DFT results

Crystal & Symmetry & Functional & Direction-averaged hole mass mh (harmonic mean) [mₑ] \\
\hline
Na2CsSbSe4 & I-42m & DFT-r2SCAN & 1.688 \\